Computed values

C15H15NSe2 in P-1
functional: r2SCAN+rVV10
distance to the next valence band: 0.01 eV

Bi4Ni4Zr3 in I-42m
functional: r²SCAN
distance to the next valence band: 0.14 eV

Rb2PtH6 in Fm-3m
functional: r²SCAN
distance to the next valence band: 0.00 eV

RbCsAs2S4 in C2
functional: r2SCAN+rVV10
distance to the next valence band: 0.18 eV

AgRbBr6 in P-1
functional: r2SCAN+rVV10
distance to the next valence band: 0.41 eV

AlGaN2 in P3m1
functional: r²SCAN
distance to the next valence band: 0.00 eV

Li3Cs2Br5 in C2/m
functional: r2SCAN+rVV10
distance to the next valence band: 0.13 eV

Cr2PbTl2O8 in R-3m
functional: r²SCAN
distance to the next valence band: 0.37 eV

Sn3K2Br8 in C2/m
functional: r2SCAN+rVV10
distance to the next valence band: 0.05 eV

B3AsO6 in C2
functional: r²SCAN
distance to the next valence band: 0.56 eV

C7H8N2O3S in P-1
functional: r2SCAN+rVV10
distance to the next valence band: 0.05 eV

Np3RbCs2O12 in R-3m
functional: r²SCAN
distance to the next valence band: 0.24 eV

AcZrSbO6 in P-31c
functional: r²SCAN
distance to the next valence band: 0.00 eV

ZnTl2SiTe4 in I-42m
functional: r2SCAN+rVV10
distance to the next valence band: 0.34 eV

C7H5N3O2 in P-1
functional: r2SCAN+rVV10
distance to the next valence band: 0.04 eV

LiSnPO5H in P-1
functional: r²SCAN
distance to the next valence band: 1.54 eV

Ni3Rb2Te4 in Fmmm
functional: r2SCAN+rVV10
distance to the next valence band: 0.52 eV

Li7B18Cl in Amm2
functional: r²SCAN
distance to the next valence band: 0.00 eV

Hf2MgNa2S6 in C2/m
functional: r²SCAN
distance to the next valence band: 0.00 eV

C11H11NO4S in P-1
functional: r2SCAN+rVV10
distance to the next valence band: 0.21 eV

Ga16Sr8S31 in P1
functional: r²SCAN
distance to the next valence band: 0.65 eV

LaBaAsO in Pmc2_1
functional: r2SCAN+rVV10
distance to the next valence band: 0.29 eV

Ca2Se3O8 in P-1
functional: r²SCAN
distance to the next valence band: 0.01 eV

CaBa3Ge2 in Ibam
functional: r²SCAN
distance to the next valence band: 0.05 eV

SnBiSe in P3m1
functional: r2SCAN+rVV10
distance to the next valence band: 0.41 eV

ZrSc2Ag2S6 in P-31m
functional: r²SCAN
distance to the next valence band: 0.00 eV

TiAgCsO3 in C2/c
functional: r²SCAN
distance to the next valence band: 0.66 eV

C17H11BCl2F2N2O2 in P-1
functional: r2SCAN+rVV10
distance to the next valence band: 0.00 eV

ScLiOS in P2_1/c
functional: r²SCAN
distance to the next valence band: 0.21 eV

Li2Sn(OH)6·2H2O in P2_1/c
functional: r²SCAN
distance to the next valence band: 0.00 eV

Na2PbF6 (sodium hexafluoroplumbate) in P4_2/mnm
functional: r²SCAN
distance to the next valence band: 0.00 eV

AuRbCsCl in R3m
functional: r2SCAN+rVV10
distance to the next valence band: 0.96 eV